At the r²SCAN on HSE06 geometries level, the complex formed by La replacing Zr and Ta replacing Zr in baddeleyite (ZrO2) (charge +1, spin 1/2, about C1 symmetry, nucleus: Zr with 7 O at 2.01 to 2.38 Å, 2.22 Å from the atom with the most spin) (remark: a lower, rearranged state exists) shows a N↑ − N↓ in the atom's Voronoi cell of -0.001 electrons.

At the PBEsol on HSE06 geometries level, the complex formed by Ti replacing Hf and Y replacing Zr in ordered Hf0.5Zr0.5O2 (Pc, monoclinic) (polar orthorhombic phase, Hf and Zr in alternate (001) planes, charge 0, spin 1/2, about C1 symmetry, nucleus: Hf with 7 O at 2.09 to 2.25 Å, 2.11 Å from the atom with the most spin) (remark: a lower, rearranged state exists) shows a N↑ − N↓ in the atom's Voronoi cell of -0.004 electrons.

At the PBEsol on HSE06 geometries level, the complex formed by interstitial O and interstitial O in polar orthorhombic HfO2 (Pca21, orthorhombic) (charge +1, spin 1/2, about C1 symmetry, nucleus: Hf with 8 O at 1.99 to 2.28 Å, 2.97 Å from the atom with the most spin) (remark: this charge is never the stable one; the electron may be partly the host's own) shows a N↑ − N↓ in the atom's Voronoi cell of 0.001 electrons.

According to DFT-HSE06, Y replacing Ti in rutile (TiO2) (charge 0, spin 1/2, about C1 symmetry, nucleus: Y with 6 O at 2.15 to 2.20 Å, part of the defect, 3.52 Å from the atom with the most spin) has a N↑ − N↓ in the atom's Voronoi cell of 0.000 electrons.

According to r²SCAN on HSE06 geometries, Al on In's site next to Zn on In's site in bixbyite In2O3 (Ia-3) (charge 0, spin 1/2, on the In site with 6 O at a mean 2.18 Å and the In site with 6 O at a mean 2.19 Å, about C1 symmetry, nucleus: In with 6 O at 2.13 to 2.27 Å, 4.89 Å from the atom with the most spin) (remark: a lower, rearranged state exists) has a N↑ − N↓ in the atom's Voronoi cell of 0.000 electrons.

At the DD-PBE0 on HSE06 geometries level, Nb replacing Si in β-Si3N4 (P63/m, hexagonal) (charge -1, spin 1, about Cs symmetry, nucleus: Si with 4 N at 1.67 to 1.78 Å, 2.84 Å from the atom with the most spin) shows a N↑ − N↓ in the atom's Voronoi cell of 0.022 electrons.

According to DFT-HSE06, the Te–vacancy pair in diamond cubic Si (charge 0, spin 1, about C3v symmetry, nucleus: Te with 3 Si at 2.60 Å, part of the defect, 3.53 Å from the atom with the most spin) (remark: the ground state is unsure) has a N↑ − N↓ in the atom's Voronoi cell of 0.029 electrons, a PAW-sphere s spin population of the atom of -0.003 electrons, a PAW-sphere p spin population of the atom of -0.011 electrons and a d-orbital spin population in the atom's PAW sphere of 0.014 electrons.

According to PBEsol on HSE06 geometries, Cd replacing Sn in tetragonal rutile SnO2 (charge +1, spin 3/2, about C1 symmetry, nucleus: Sn with 6 O at 1.99 to 2.11 Å, 2.11 Å from the atom with the most spin) (remark: another electronic state than HSE06's) has a N↑ − N↓ in the atom's Voronoi cell of -0.004 electrons.

At the DFT-HSE06 level, the complex formed by Hf replacing Al and Ti replacing Al in wurtzite AlN (P63mc, hexagonal) (charge +1, spin 1/2, about Cs symmetry, nucleus: Hf with 5 N at 2.01 to 2.90 Å, part of the defect, 3.15 Å from the atom with the most spin) shows a N↑ − N↓ in the atom's Voronoi cell of 0.029 electrons, a PAW-sphere p spin population of the atom of 0.001 electrons and a d-orbital spin population in the atom's PAW sphere of 0.024 electrons.

At the r²SCAN on HSE06 geometries level, P on Si's site next to Sn on Si's site in alpha-quartz SiO2 (P3221) (charge 0, spin 1/2, about C1 symmetry, nucleus: Si with 4 O at 1.59 to 1.63 Å, 3.34 Å from the atom with the most spin) shows a N↑ − N↓ in the atom's Voronoi cell of 0.004 electrons.

According to PBEsol on HSE06 geometries, Ni replacing Hf in zircon-type HfSiO4 (charge 0, spin 1, about C1 symmetry, nucleus: Si with 4 O at 1.61 to 1.64 Å, 3.58 Å from the atom with the most spin) has a N↑ − N↓ in the atom's Voronoi cell of 0.005 electrons.

According to r²SCAN on HSE06 geometries, B on C's site next to O on C's site in C (Fd-3m) (charge 0, spin 1/2, about Cs symmetry, nucleus: C with 4 C at 1.53 to 1.54 Å, 3.71 Å from the atom with the most spin, mean of 2 alike) has a N↑ − N↓ in the atom's Voronoi cell of 0.011 electrons.

According to DFT-HSE06, vanadium at an interstitial site in Ge-I (at the measured lattice, charge +2, spin 3/2, about Td symmetry, nucleus: Ge with 4 Ge at 2.45 to 2.52 Å and 1 V at 2.86 Å, 2.86 Å from the atom with the most spin, mean of 6 alike) has a N↑ − N↓ in the atom's Voronoi cell of 0.044 electrons and a PAW-sphere p spin population of the atom of 0.019 electrons.

At the PBEsol on HSE06 geometries level, Zr on La's site next to a vacancy of O in hexagonal La2O3 (P-3m1) (charge 0, spin 1/2, on the O site with 4 La at a mean 2.39 Å, about Cs symmetry, nucleus: La with 7 O at 2.37 to 2.88 Å, 3.62 Å from the atom with the most spin, mean of 2 alike) (remark: this charge is never the stable one) shows a N↑ − N↓ in the atom's Voronoi cell of 0.046 electrons.

According to DFT-HSE06, the complex formed by Al replacing Si and B replacing C in 4H-SiC (4H polytype, charge +1, spin 1/2, on the hexagonal site of Si and the quasi-cubic site of C, about Cs symmetry, nucleus: Si with 4 C at 1.88 to 1.89 Å, 4.74 Å from the atom with the most spin, mean of 2 alike) (remark: this charge is never the stable one; probably depends on the cell's size) has a N↑ − N↓ in the atom's Voronoi cell of 0.007 electrons, a PAW-sphere s spin population of the atom of -0.001 electrons, a PAW-sphere p spin population of the atom of 0.004 electrons and a d-orbital spin population in the atom's PAW sphere of 0.005 electrons.

At the PBEsol on HSE06 geometries level, Ir replacing Zn in wurtzite ZnO (P63mc, hexagonal) (charge +1, spin 1, about Cs symmetry, nucleus: Ir with 5 O at 2.01 to 2.14 Å, part of the defect and with the most spin) shows a N↑ − N↓ in the atom's Voronoi cell of 1.244 electrons.

According to r²SCAN on HSE06 geometries, the complex formed by F replacing O and a vacancy on the O sublattice in cubic Y2O3 (charge 0, spin 1/2, about C1 symmetry, nucleus: Y with 5 O at 2.27 to 2.32 Å, 4.05 Å from the atom with the most spin) has a N↑ − N↓ in the atom's Voronoi cell of 0.109 electrons.

At the PBEsol on HSE06 geometries level, Hf replacing Al in theta-Al2O3 (charge 0, spin 1/2, on the Al site with 6 O at a mean 1.93 Å, about Cs symmetry, nucleus: Hf with 6 O at 2.04 to 2.25 Å, part of the defect and with the most spin) shows a N↑ − N↓ in the atom's Voronoi cell of 0.365 electrons.

At the r²SCAN on HSE06 geometries level, Au on Ti's site in tetragonal SrTiO3 (I4/mcm) (charge 0, spin 1/2, about C1 symmetry, nucleus: Au with 6 O at 1.98 to 2.15 Å, part of the defect and with the most spin) (remark: this charge is never the stable one; some of the distortion may be the host's own) shows a N↑ − N↓ in the atom's Voronoi cell of 0.411 electrons.

At the DD-PBE0 on HSE06 geometries level, Sn on In's site next to a vacancy of P in zinc-blende InP (F-43m) (charge +1, spin 1/2, about Cs symmetry, nucleus: P with 3 In at 2.56 to 2.57 Å and 1 Sn at 2.61 Å, 4.91 Å from the atom with the most spin, mean of 2 alike) (remark: this charge is never the stable one) shows a N↑ − N↓ in the atom's Voronoi cell of 0.050 electrons.